* Ge2C3 in R-3m: rVV10 ΔHf 0.7 eV/atom
* W3MoSe8 in P-6m2: rVV10 ΔHf -0.5 eV/atom